First-principles data

According to PBEsol on HSE06 geometries, Pt_Si in diamond cubic Si in Fd-3m (spin-1/2 defect with charge +1 in a roughly C_3v configuration) has a net spin on all the Pt atoms of 0.16 electrons and a net spin on all the Si atoms of 0.84 electrons.